Simulation summary

* GeSn2Se6 (C2/m): r²SCAN (remark: doubtful) hole mass (harmonic mean over directions) 0.437 m_e
* Ge2Si5C (Amm2): PET-MAD-S 1.6 (machine-learned potential) formation energy 0.27 eV per atom
* RuSe2 (P42/mnm): GAM (remark: without LO-TO splitting) highest zone-center phonon 236 cm⁻¹
* orthorhombic Mg$_{4}$ZnO$_{5}$ (Immm), -2% biaxial strain in the (010) plane: PBEsol lowest optical phonon at the zone centre (negative if imaginary) 158.8 cm⁻¹, mean lattice thermal conductivity at 300 K 20.95 W/(m K), mean lattice thermal conductivity at 300 K with a single isotope of each element 21.84 W/(m K)
* rhombohedral Li$_{4}$SrSb$_{2}$ (R$\bar{3}$m): PBEsol hole mass (harmonic mean over directions) 0.288 m_e, shear modulus (Hill average) 26.92 GPa, Young's modulus (Hill average) 63.17 GPa, elastic constant C11 80.06 GPa, elastic constant C12 13.24 GPa
* monoclinic YNbO$_{4}$ (P2/c), -2.4% uniaxial strain along [100]: r²SCAN (remark: without LO-TO splitting) highest zone-center phonon 815 cm⁻¹; vs experimental value: unstrained YNbO4 (M fergusonite (monoclinic), C2/c): highest zone-centre phonon = 832 cm⁻¹ (Raman-active modes only, Raman spectroscopy)
* ThSi2-type YSi2 (I41/amd): HSE06 density of states within about 0.2 eV of the Fermi level 0.287 states/eV per atom
* trigonal NaSnAs (P3m1): HSE06 (remark: without LO-TO splitting) highest zone-center phonon 225 cm⁻¹